Calculated properties

With transition-state theory on RPBE with r2SCAN+rVV10's prefactor, we obtain for a single Zr adatom on Al(100) (remark: the same calculation in r2SCAN+rVV10 missed its lab check on barriers) an adatom hop rate per path along the easy diffusion direction at 25 °C of 48 s⁻¹, an adatom hop rate per path along the easy diffusion direction at 100 °C of 7300 s⁻¹, an adatom hop rate per path along the easy diffusion direction at 250 °C of 2.2e+06 s⁻¹ and an adatom hop rate per path along the easy diffusion direction at 400 °C of 5.3e+07 s⁻¹.
Calculations on an In atom (bonded to 5 O; to 4 O without the defect; 2.58 Å from the defect) at interstitial H (charge +1; as a hydroxyl; nearest metals In at 2.6 Å, In at 2.6 Å, In at 3.0 Å, In at 3.4 Å and In at 3.4 Å) in a-InGaO (In:Ga = 1:1) with LAK on r2SCAN geometries (remark: such values missed their lab check, which had only other elements; a learned potential made the glass) yield a ¹¹⁵In C_Q of -329 MHz.
Calculations on polar orthorhombic (Pca21) Hf0.5Zr0.5O2 with Pr on 6.25% of the cation sites and compensating vacancies on 1.56% of the O sites (cell and ions relaxed to zero stress, single Hf15Zr15Pr2O63 SQS cell) with r2SCAN+rVV10 yield a mean static dielectric constant at fixed strain of 23.6, a low-frequency dielectric constant along [100], the long axis, at constant strain of 20.6, a static dielectric tensor component ε22 at constant strain of 24.6 and a κ along the polar axis c (static, fixed strain) of 25.6.
Calculations on substitutional B complexed with a lattice vacancy in cubic diamond (C) (N↑ − N↓ equivalent to 2 μB at q = -1 and 1 μB at q = -2) with r2SCAN + one-dimensional multiphonon theory with HSE06 coupling (remark: the pair isn't bound at some charges; from an extrapolated curve; other routes probably dominate; such values missed their lab check badly, and real capture can be far faster) yield a direct MPE electron capture cross section at 300 K (initial charge -1) of 1e-20 cm².
Calculations on the reaction HCl* → Cl* + H* on Si-terminated PtSi(011) (axes b < a < c) precovered with 6.3 Cl per nm² (1.58 nm² cell) with optB88-vdW//rev-vdW-DF2 (remark: not checked against measurements; the layer rearranges into a higher form than its reference, and a lower one may exist; the surface itself rearranges) yield a surface reaction energy ΔE, each adsorbate in its own cell of -0.11 eV.
With ωB97M-V//r2SCAN+rVV10 with a CCSD(T) cluster correction, we obtain for the reaction O-Si(OEt)3* → O-SiH(OEt)2* + MeCH=O (β-hydride elimination; following O-H* + Si(OEt)4 → O-Si(OEt)3* + EtOH; the grafted Si is bonded to one O of the surface) on α-cristobalite SiO2(101) with single silanols (one OH per surface Si) at 4.9 per nm² (1.63 nm² supercell) (remark: not checked against measurements) an activation energy of 3.52 eV and a reverse activation barrier measured from the adsorbed final state of 1.61 eV.
Calculations on AlMe2(OiPr) adsorbed on bare Cu2O(111) (molecularly adsorbed at 0.81 per nm²) with r2SCAN+rVV10 (remark: not checked against measurements; counts from the monomer, though the vapour can be largely dimers; at best metastable, as a reacted form is lower in r2SCAN+rVV10) yield an adsorption energy (negative if bound) of -3.07 eV.
Calculations on the reaction Co(acac)2* → Co(CH3C(O)CHC(CH2)O)(acac)* + H* on Co/Si-terminated CoSi(100) precovered with 6.4 Cl per nm² (1.56 nm² cell, acac: acetylacetonate) with r2SCAN+rVV10//rev-vdW-DF2 (remark: the same calculation in rev-vdW-DF2 missed its lab check on clean surfaces' barriers; the energy of spin polarization is rev-vdW-DF2's; the slab's lower magnetic state isn't used; may be off by tenths of an eV, from the treatment of spin; may be bound too weakly, as this method favours another spin) yield a forward activation barrier from the adsorbed reactant of 1.33 eV.
With r2SCAN meta-GGA, we obtain for nitrogen substituting for oxygen near the interface of amorphous Al2O3 on amorphous InGaZnO4 (d_int = 0.2 Å (in a-InGaZnO4, from interface #1)) (remark: one site in one model; one charge is only metastable; the glass itself may hold the carrier; includes a wider rearrangement of the stack; its depth differs with its charge; the same calculation in HSE06 missed its lab check) a defect level (+5/+4) above EV of a-InGaZnO4 of 2.16 eV.
Calculations on Pd ad-cluster of 2 atoms on a freestanding MoS2 sheet one layer thick, lacking one in 16 of its top S atoms (lowest-energy isomer identified, without surface reaction) with GGA-PBEsol (remark: the same calculation in r2SCAN+rVV10 missed its lab check; the flat form isn't level) yield a formation energy per atom with respect to bulk metal of 0.74 eV and an average energy per atom needed to remove all atoms of the cluster from the surface to vacuum as free atoms of 3.71 eV.
Calculations on Cd on Ga's site next to Cd on Ga's site in wurtzite GaN (P63mc) (charge -1, spin 1/2, about Cs symmetry, nucleus: Ga with 4 N at 1.90 to 1.96 Å, 3.09 Å from the atom with the most spin) with DD-PBE0 on HSE06 geometries yield a nuclear quadrupole coupling constant (NQCC) of gallium-69 of -9.82 MHz and an atomic spin population (Voronoi partitioning) of -0.003 electrons.
Calculations on the aqueous equilibrium [Pd(C2H4NO2)(H2O)2]⁺ ⇌ [Pd(C2H4NO2)(OH)(H2O)] + H⁺ (ligand, in any protonation state: glycinate) with ωB97M-V/SMD//B3LYP-D4 with 12 explicit outer waters plus a DLPNO-CCSD(T) correction found without them (remark: the same calculation in ωB97M-V/SMD missed its lab check; the method's mean absolute error on like measurements is 1.9 log units) yield an ionisation constant pKa at 25 °C of 6.6.
With RPBE on rescaled r2SCAN geometries, we obtain for the He interstitial in TiAlN2 (I41/amd) (lowest-energy site, relative to He gas) (remark: not checked against measurements) a solution energy E_sol excluding zero-point energy of 5.17 eV and a heat of solution with the ZPE correction calculated in r2SCAN of 5.33 eV.
Calculations on gaseous CoCp(C2Me2) (name: (2-butyne)(cyclopentadienyl)cobalt) with G0W0@ωB97X-D3(BJ)//ωB97X-D3(BJ) (remark: not checked against measurements; a ground state's spin is unsure) yield a binding energy of occupied level 31, counted from the highest, with levels of like energy grouped of 23.6 eV, a binding energy of occupied level 32, counted from the highest, with levels of like energy grouped of 24.9 eV and a binding energy of occupied level 33, counted from the highest, with levels of like energy grouped of 26.6 eV.
With HSE06-D3(BJ)//r2SCAN+rVV10, we obtain for the reaction Sn* + CO(g) → Sn(CO)* at a top Sn atom (originally bonded to 5 O and 1 F) on rutile SnO2(110) fluorinated to a coverage of 9.3 F atoms/nm² (1.29 nm² supercell) (remark: not checked against measurements; a state may be metastable; sensitive to the slab's thickness) a reaction energy of the ligand's uptake of 1.31 eV.
With ωB97M-V/SMD//B3LYP-D4, we obtain for Sn–O bond cleavage in Sn(OH)3-OSn(OH)3 (a cluster model of SnO2) by HF2⁻ in aqueous solution (6 added explicit waters, c(etchant) = 1 mol/L, via initial addition of the new group to the metal) (remark: this method missed its lab check; no saddle was found, so a constrained structure stands in for it; includes the metal's uptake of water; the metal may hold too few waters; forms with a further bridge, which can be much lower, were left out) a ΔG_TS4 relative to the sum of the isolated reactants (Sn-O scission, T = 25 °C) of -108.9 kJ/mol.
With DD-r2SCAN, we obtain for a Sc-for-Zr substitution complexed with a Ta-for-Zr substitution in monoclinic ZrO2 (P21/c) (lowest-energy structure taken separately for each charge) (remark: the supercell may bias an open shell's anisotropy; not checked against measurements) a min eig(Pij), elastic dipole tensor, q = +1, EF − E_VBM = 0 (positive for expansion) of -11.1 eV, an intermediate principal value of the elastic dipole tensor (positive = expansive) for charge state +1, Fermi level at the VBM of -6.3 eV and a largest principal value of the elastic dipole tensor in charge state +1 with the Fermi level at the VBM (positive for lattice expansion) of -3.8 eV.
Calculations on the 1st intermediate of aq. Zr-O cleavage by HF (Zr(OH)2F-OZr(OH)3, cluster model for ZrO2) (3 further explicit waters, etchant at 1 mol/L, a path on which the metal first binds the new group; at this point: with the bond whole and a new group other than water on the metal) with ωB97M-V/SMD//B3LYP-D4 yield a Zr-O Wiberg bond order (bond to the leaving group) of 0.83, a net atomic charge of the zirconium centre from intrinsic atomic orbitals of 1.77 e and an IAO atomic charge on the departing O atom of -0.84 e.
Calculations on the etch step (*Si)2(*SiI)SiI + F2(g) → (*Si)2SiIF + *SiIF (F2 breaking the Si-Si dimer bond) on Si(100)-(2×1), with one I on each dimer atom (1.18 nm² cell) with r2SCAN+rVV10 (remark: a ligand bridges two atoms, which the equation doesn't show; includes the strain of a crowded layer; its k-points omit Γ, so the gap may be too wide) yield a slab HOMO energy vs. vacuum after reaction, with any gas-phase product removed of -5.52 eV and a lowest unoccupied orbital energy ε_LUMO of the slab relative to E_vac (post-step, any volatile product removed) of -4.13 eV.
With HSE06-D3(BJ)//r2SCAN+rVV10, we obtain for the etch step *AlF2 + HF(g) → *AlF2-F + H (on 1 O), where F is shared with Al (HF splitting its H-F bond; once the site has reacted with 2 HF) on clean alpha-Al2O3 (1-102) (cell area 1.22 nm²) (remark: the saddle covers only a later part of the step) a computed HOMO–LUMO gap of the thin slab at the transition state, including surface states of 5.78 eV.
Calculations on a CuInP2S6-type monolayer of AgBiP2Se6 (in a form with no polar shift, on its own relaxed lattice) with DFT-LDA (remark: not checked against measurements) yield a ΔE relative to the polar state of 66.04 meV per 10-atom cell.
Calculations on the C interstitial in Mg3CdTe4 (P-43m) (ordered compound, μi set to the pure elements) with r2SCAN+rVV10 with HSE06 band edges (remark: a lower state may be missing; not checked against measurements) yield an energy of defect formation with the Fermi level at the gap centre of 5.16 eV and a preferred defect charge q with the electron chemical potential at mid-gap of 0.00 e.
Calculations on a surface Ga atom (bonded to 3 O, and to Cl of the adsorbate; 0.3 Å below the adsorbate-free surface's top heavy atom; one of 5 alike) beside reacted TaCl5 (split into Cl4Ta (on Ga and O) and Cl (on Ga)) on clean (010) surface of β-Ga2O3 (surface concentration Γ = 0.73 nm⁻²) with r2SCAN on r2SCAN+rVV10 geometries (remark: the surface is metastable, as it has a lower form; other products may be lower) yield a ground-state Bader charge of Ga of 1.82 e, a Bader atomic charge q(Ga) in the core-hole final state, hole charge counted of 2.16 e and a range of initial-state Ga 2p3/2 core-level shifts among like atoms (max − min) of 0.85 eV.
With DD-r2SCAN + one-dimensional multiphonon theory with HSE06 coupling, we obtain for N on O's site next to Si on Ga's site in InGaZnO4 (P2/m) (with its cations ordered, on the O site with 2 Ga + 2 Zn neighbours at a mean 2.03 Å, net spin 1 μB at charge +3 and 0 μB at charge +2) (remark: the pair isn't bound at some charges; the carrier changes its orbital on the way; such values missed their lab check badly, and real capture can be far faster) a direct MPE electron capture cross section at 300 K (initial charge +3) of 1e-15 cm².
With ωB97M-V/SMD//B3LYP-D4, we obtain for TS2 (aqueous Si–O cleavage by HF2⁻, SiF3-OSiH3 cluster model of SiO2) (6 further explicit waters, etchant at 1 mol/L, associative path; at this point: Si-F forms and H transfer) a Si-O Wiberg bond order (bond to the leaving group) of 0.64, a net atomic charge of the silicon centre from intrinsic atomic orbitals of 2.02 e, an IAO atomic charge on the departing O atom of -1.01 e and a Wiberg index of the developing Si···F bond of 0.07.
Calculations on the aqueous conversion of [Zr(C6H4NO2)(OH)(H2O)5]²⁺ (dodecahedral, singlet, ligand bound by 1 carboxyl O and 1 ring N) to [Zr(C6H5NO2)(OH)2(H2O)4]²⁺ (capped octahedral, singlet, ligand bound by 1 carboxyl O, protonated at ring N) (balanced by liquid water; ligand, in any protonation state: picolinate) with ωB97M-V/SMD//B3LYP-D4 with no outer waters (remark: not checked against measurements) yield a standard Gibbs free energy change at 25 °C of 17.7 kJ/mol.
With r2SCAN+rVV10//rev-vdW-DF2, we obtain for MoF5* → MoF4* + F* on Mo3Si(110), Si-terminated, 5.9 CH3 nm⁻² precoverage (supercell area of 1.35 nm²) (remark: the same calculation in rev-vdW-DF2 missed its lab check on clean surfaces' barriers; the layer rearranges into a higher form than its reference, and a lower one may exist; the surface itself rearranges; further bonds break past the saddle) a forward activation barrier from the adsorbed reactant of 0.55 eV.
Calculations on chemical (antisite) disorder in CoSi2 (Fm-3m) (long-range order parameter S = 0.89 (S = 1 fully ordered, S = 0 fully random), ferromagnetic starting moments) with LDA on PBEsol geometries yield a site-averaged absolute magnetic moment of 0.01 Bohr magnetons and a maximum absolute atomic magnetic moment of 0.62 Bohr magnetons.
Calculations on Ag on In's site in bixbyite In2O3 (Ia-3) (on the In site with 6 O neighbours at a mean 2.19 Å, net spin 1 μB at charge +1 and 0 μB at charge 0, in a metastable form at charge +1) with HSE06 hybrid DFT (remark: such energies were too low in their lab check) yield a vertical emission energy for recombination of a conduction band electron with the defect in charge state +1 of 1.09 eV and a vertical optical ionization energy, electron to the conduction band, initial charge state 0 of 2.53 eV.
Calculations on vacancy-mediated migration of Rh in TiSi2 (Fddd) (from substitutional Rh on the Si sublattice plus an Si vacancy, the most stable pair having Rh on an Ti site, lattice parameters a < b < c) with optB86b-vdW on r2SCAN geometries (remark: not checked against measurements; activation energies built on it missed their lab check) yield an activation energy for migration in three dimensions of 1.35 eV and an E_saddle,max (solute hops) − E_min (solute–vacancy pair) of 1.41 eV.
Calculations on an unsupported (0001) film with a thickness of 0.7 nm, made of Ti (P63/mmc) (3-layer slab at 300 K, current in the [1-100] direction) with PBEsol on rescaled r2SCAN geometries (remark: not checked against measurements; functionals differ widely on its moments) yield a ballistic electrical conductance per unit width with a rigid -0.2 eV shift of the Fermi level of 9.13 G₀/nm, a ballistic electrical conductance per unit width with a rigid -0.1 eV shift of the Fermi level of 9.09 G₀/nm, a ballistic electrical conductance per unit width with a rigid +0.1 eV shift of the Fermi level of 11.0 G₀/nm and a ballistic electrical conductance per unit width with a rigid +0.2 eV shift of the Fermi level of 11.1 G₀/nm.
Calculations on one H2 molecule in glassy GeSe (at one cell's bottleneck, in a ring of 11 Ge and 5 Se atoms, centred 2.08 Å from the nearest atom of the undisturbed glass, closest contact H to Se 2.41 Å) with r2SCAN on r2SCAN+rVV10 geometries (remark: not checked against measurements; a learned potential made the glass) yield an overall permeation barrier along the optimal minimum-energy path (MEP) through the glass, referenced to the isolated gas species of 0.83 eV and a migration barrier from the lowest-energy site to the highest saddle point on the most favorable path through the glass of 0.74 eV.